Computed values

With r2SCAN meta-GGA, we obtain for an extra Rh atom in borophosphosilicate glass with three B and two P to 14 Si (charge +2, mean over cells' lowest sites) (remark: this method missed its lab check; the glass is a bond-switching model) a distance from Rh to its nearest neighbor of 2.08 Å.
Calculations on an Rh atom inserted into amorphous LaAlO₃ (defect charge -1, energetically preferred site of each cell, arithmetic mean over cells) with r2SCAN meta-GGA (remark: this method missed its lab check; a learned potential made the glass) yield a distance from Rh to its nearest neighbor of 2.04 Å.
Calculations on an interstitial Rh atom in organosilicate glass (SiCOH) with one methyl per three Si atoms (defect charge +2, energetically preferred site of each cell, arithmetic mean over cells) with r2SCAN meta-GGA (remark: this method missed its lab check; the glass is a bond-switching model) yield a distance from Rh to its nearest neighbor of 2.00 Å.
Calculations on an Rh atom inserted into amorphous TeO₂ (defect charge +2, energetically preferred site of each cell, arithmetic mean over cells) with r2SCAN meta-GGA (remark: this method missed its lab check; a learned potential made the glass) yield a distance from Rh to its nearest neighbor of 2.01 Å.